Simulation summary

formula; space group; functional; remark; calculated bandgap energy [eV]
Cd3ZnSe4; No. 215; vdW-DF2; doubtful: the gap is so narrow that the bands may be crossed or inverted; 0.1
FeNi5Ga2; No. 139; HSEsol; doubtful: it relaxed to a cell whose proportions differ from the given one's by over 8%; 0.0